With DFT-r2SCAN, we obtain for MoNi3 (Pmmn) a mass density of 9.79 g/cc, an energy above the convex hull of competing phases of -15 meV atom⁻¹, an atomisation energy per atom of 4.95 eV/atom and a density of states at the Fermi energy of 0.75 per eV per atom.
Calculations on PS₂Sc₄ (#63) with r2SCAN+rVV10 yield a mass density of 3.52 g/cc, an energy above the convex hull of competing phases of 41 meV atom⁻¹, an atomisation energy per atom of 5.52 eV/atom and a density of states at the Fermi energy of 0.62 per eV per atom.
With DFT-PBEsol, we obtain for SeTe₂Y₃ (#12) a mass density of 6.30 g/cc, an energy above the convex hull of competing phases of 48 meV atom⁻¹ and a density of states at the Fermi energy of 0.40 per eV per atom.
With DFT-r2SCAN, we obtain for O₄SbY (#2) a mass density of 6.08 g/cc, an energy above the convex hull of competing phases of -62 meV atom⁻¹ and an atomisation energy per atom of 5.63 eV/atom.
With DFT-r2SCAN, we obtain for Ba₂₄FeO₃₆Zr₅ (#1) a mass density of 6.04 g/cc, an energy above the convex hull of competing phases of 53 meV atom⁻¹ and an atomisation energy per atom of 5.79 eV/atom.
With DFT-r2SCAN, we obtain for Ca₃Ga₂N₄ (#142) a mass density of 4.23 g/cc, an energy above the convex hull of competing phases of 16 meV atom⁻¹ and an atomisation energy per atom of 4.36 eV/atom. Experimentally, Ca3Ga2N4 (α, C2/c) has a density of 4.211 g/cm³ (monoclinic, X-ray density).
Calculations on Ga₄O₉V₂ (#12) with r2SCAN+U yield a mass density of 5.40 g/cc and an energy above the convex hull of competing phases of 5 meV atom⁻¹.
With DFT-r2SCAN, we obtain for ZrNb3N6 (P21/m) a mass density of 6.86 g/cc, an energy above the convex hull of competing phases of 27 meV atom⁻¹, an atomisation energy per atom of 6.62 eV/atom and a density of states at the Fermi energy of 0.21 per eV per atom.